When a C atom (bonded to 3 C) of intact adsorbed (1,5-cyclooctadiene)(ethylcyclopentadienyl)iridium on clean Ir(111) (at a coverage of 0.63/nm²) is calculated with r2SCAN on r2SCAN+rVV10 geometries (remark: partly dissociated, with a bond stretched by over 18%), the ground-state Bader charge of C is -0.05 e.

We ran DFT (r2SCAN) on a nickel-for-titanium substitution in anatase titania (spin-polarized, total moment 1 μB at charge state +1 and 0 μB at charge state 0) (remark: the same atoms are lower as another defect; from an extrapolated curve; such barriers missed their lab check, and real ones can be far lower) and found that its Marcus electron-capture barrier, q = +1 is 0.53 eV.

We ran hybrid DFT (HSE06) on an aluminum–fluorine defect pair (Al_Si–F_i) in α-quartz silicon dioxide in #154 (ground-state configuration in each charge state) (remark: the pair may not be bound; the supercell may bias an open shell's anisotropy; not checked against measurements) and found that its defect level E(-1/-2) − Ev, hydrostatic strain with ΔV/V₀ = -1.5% is 3.455 eV, its defect level E(-1/-2) − Ev, hydrostatic strain with ΔV/V₀ = +1.5% is 3.465 eV, its (-1/-2) charge transition level above the VBM at -2% biaxial strain in the (001) plane is 3.441 eV, its (-1/-2) charge transition level above the VBM at +2% biaxial strain in the (001) plane is 3.482 eV, its (-1/-2) charge transition level above the VBM at -1% strain under uniaxial stress along [100], most favorable defect orientation is 3.433 eV and its (-1/-2) charge transition level above the VBM at +1% strain under uniaxial stress along [100], most favorable defect orientation is 3.442 eV.

When isolated Mn(ads) at step B (triangular microfacet) of Os(0001) is calculated with r2SCAN+rVV10 (remark: this method missed its lab check on metal adatoms), the adsorption energy of the adatom attached to the step from the lower terrace, free-atom reference (negative = bound) is -4.239 eV.

When Al(CH3CH(CH2)CH3)2Cl adsorbed on Al/Cu-terminated η2-CuAl(001) (axes b < c < a) is calculated with rev-vdW-DF2, the ΔE_ZPE upon adsorption is -0.05 eV, the net adsorbate charge (Bader partitioning of the electron density) is -0.40 e, the Δφ on adsorption at 1.48 nm² per adsorbate is -0.06 eV and the ω_max of the adsorbate (harmonic) is 3005 cm-1.

When VC in Fm-3m (in tension along [100], other stresses relaxed) is calculated with DFT (PBEsol), the true stress at 1% elongation is 6.19 GPa and the true stress at 2.5% elongation is 14.3 GPa.

We ran optB88-vdW//rev-vdW-DF2 on Rh(cyclo[C(CHCH3)CHCHCHCH])(cod)* dissociation on Rh(211) (yielding Rh(cod)* + cyclo[C(CHCH3)CHCHCHCH]*) (cod: 1,5-cyclooctadiene) (remark: this method puts whole depositions too far uphill; a bond is so stretched that an adsorbate may be little more than its pieces; an adsorbate's ring lies on the surface, and has nearly left its metal) and found that its reaction energy for separately adsorbed reactants and products is -0.98 eV.

We ran DFT (PBEsol) on Fe/Mo(110), single adatom at a close-packed step (remark: the same calculation in r2SCAN+rVV10 missed its lab check on metal adatoms) and found that its adsorption energy of the adatom attached to the step from the lower terrace, free-atom reference (negative = bound) is -5.402 eV.